Computed values

With LDA, we obtain for $\mathrm{Zn_{Al}}$ (site 1 of 2) in TiCoAl (P6$_3$/mmc) (1 in every 12 substituted) (remark: doubtful: it includes the strain energy of another functional's geometry) a substitutional energy of 0.5 eV. Calculations on $\mathrm{Be_{Al}}$ (site 2 of 3) in ordered Ga$_{0.625}$Al$_{0.375}$As (R3m) (1 in every 9 substituted) with PBEsol (remark: doubtful) yield a substitutional energy of 1.0 eV. Calculations on $\mathrm{Ag_{Pb}}$ (site 2 of 4) in Pb$_4$Cd$_2$SnTe$_7$ (Cm) (1 in every 12 substituted) with r²SCAN yield a substitutional energy of 1.2 eV. With HSE06, we obtain for Ba substituting for Sr (site 1 of 2) in SrAuP (P-6m2) (1 in 12) (remark: doubtful: it includes the strain energy of another functional's geometry) a substitutional energy of 0.0 eV. With PET-OMat-S (machine-learned potential), we obtain for $\mathrm{Ti_{Mo}}$ (site 1 of 4) in NbMo$_7$ (P4/mmm) (1 in every 28 substituted) a substitutional energy of -0.6 eV. With vdW-DF3-opt2, we obtain for $\mathrm{S_{As}}$ in La$_2$PdZnAs$_2$O$_2$ (P$\bar{4}$m2) (1 in every 8 substituted) (remark: doubtful: it includes the strain energy of another functional's geometry) a substitutional energy of -1.1 eV. Calculations on $\mathrm{As_{O}}$ (6-fold site) in Ba$_3$SrNb$_2$O$_9$ (P$\bar{3}$m1) (1 in every 18 substituted) with mBEEF (remark: doubtful: it includes the strain energy of another functional's geometry) yield a substitutional energy of 6.6 eV. With SG4, we obtain for K substituting for Sr in Sr2Ca3LaTe6 (C2/m) (1 in 6) (remark: doubtful: it includes the strain energy of another functional's geometry) a substitutional energy of 1.0 eV. With BEEF-vdW, we obtain for Co substituting for Zn in chalcopyrite ZnSiP2 (I-42d) (1 in 8) a substitutional energy of 1.0 eV. Calculations on $\mathrm{Y_{Ba}}$ (site 1 of 2) in Ba$_2$ZnO$_3$ (C2/c) (1 in every 8 substituted) with PBEsol yield a substitutional energy of 0.3 eV. Calculations on $\mathrm{Sn_{Al}}$ in Al$_6$Ge$_5$ (R$\bar{3}$c) (1 in every 24 substituted) with HSE06 (remark: doubtful: it includes the strain energy of another functional's geometry) yield a substitutional energy of 1.2 eV. With r²SCAN, we obtain for $\mathrm{In_{Pd}}$ (site 2 of 3) in RhPd$_3$Te$_6$ (R3) (1 in every 12 substituted) (remark: doubtful: it includes the strain energy of another functional's geometry) a substitutional energy of 0.1 eV. With mBEEF, we obtain for $\mathrm{S_{F}}$ (site 1 of 2) in Ba$_2$CdSe$_2$F$_2$ (P$\bar{4}$m2) (1 in every 8 substituted) (remark: doubtful: it includes the strain energy of another functional's geometry) a substitutional energy of 6.2 eV. Calculations on $\mathrm{Ti_{Nb}}$ in NbW$_3$Mo$_2$C$_3$ (P3m1) (1 in every 4 substituted) with LDA (remark: doubtful: it includes the strain energy of another functional's geometry) yield a substitutional energy of -0.7 eV. With PBEsol, we obtain for $\mathrm{Zn_{Mn}}$ in Hf$_2$MnFeIr$_2$Al$_2$ (P$\bar{4}$m2) (1 in every 4 substituted) a substitutional energy of -0.1 eV. Calculations on Nb substituting for Al (site 2 of 3) in MoAl5 (P6322) (1 in 40) with PBEsol yield a substitutional energy of 0.7 eV. With SevenNet-l3i5+D3(BJ) (machine-learned potential), we obtain for W substituting for Si in orthorhombic SiSe2 (Ibam) (1 in 16) a substitutional energy of 1.3 eV. With LDA, we obtain for $\mathrm{Sb_{Mn}}$ in MnNi$_3$S$_4$ (P$\bar{4}$3m) (1 in every 4 substituted) (remark: doubtful: it includes the strain energy of another functional's geometry) a substitutional energy of 5.2 eV. With PBEsol, we obtain for $\mathrm{Rb_{Ba}}$ (6-fold site) in gurimite (barium orthovanadate) (1 in every 6 substituted) a substitutional energy of 5.3 eV. Calculations on $\mathrm{Hg_{B}}$ (site 1 of 5) in MgB$_7$ (magnesium heptaboride) (Imma) (1 in every 28 substituted) with PBEsol yield a substitutional energy of 7.1 eV. With r2SCAN+rVV10, we obtain for Si substituting for Ni in Zr3NiO (Cmcm) (1 in 6) a substitutional energy of -0.7 eV. With MACE-MPA-0 (machine-learned potential), we obtain for $\mathrm{Bi_{Sb}}$ in Zr$_5$Al$_2$Sb (Fmmm) (1 in every 4 substituted) a substitutional energy of 0.9 eV. Calculations on $\mathrm{Au_{Zn}}$ (next to 4 Se) in HgZnSeTe (P$\bar{4}$m2) (1 in every 8 substituted) with PBEsol yield a substitutional energy of 1.8 eV. Calculations on $\mathrm{K_{Ca}}$ in ilmenite-type calcium stannate (1 in every 6 substituted) with MACE-MPA-0+D3(BJ) (machine-learned potential) yield a substitutional energy of 4.3 eV.